Computed values

According to transition-state theory on r2SCAN+rVV10 (no better than guessing on published processes), the initial uptake of tetrakis(dimethylamido)hafnium after the inhibitor (dimethylamino)trimethylsilane (100 Pa; a full layer wherever it stays) on a-MoO3 vs. a-HfO2 substrate pair (the former modeling Mo native oxide with 4.1 OH/nm², the latter with 6.7 OH/nm²) (precursor partial pressure 10 Pa) (remark: this method missed its lab check on sticking probabilities; first steps on ideal surfaces, not a film's selectivity; one patch of a glass that a learned potential made; the limits are for a further step that takes 1 s or no time; this approach missed its lab check on selectivity; uptake on HfO2 is rough; uptake on oxidised Mo is rough) has a lower limit of log10 of the uptake rate on oxidised Mo over that on HfO2 (150 °C) of -3.2 and a upper limit of log10 of the uptake rate on oxidised Mo over that on HfO2 (150 °C) of 9.7.